Computed values

formula & case & method & remark & transition-state energy relative to that on the clean surface, both referenced to the gas phase [eV] \\
\hline
dissociation of Ir(acac)3* into Ir(acac)2* and acac* on Ir(211) with 5.5 preadsorbed H atoms per nm² & 1.82 nm² cell, acac: acetylacetonate & r2SCAN+rVV10//rev-vdW-DF2 & the same calculation in rev-vdW-DF2 missed its lab check on clean surfaces' barriers; DFT didn't follow the whole path; the clean surface's value is doubtful; it binds differently on the clean surface & 1.32 \\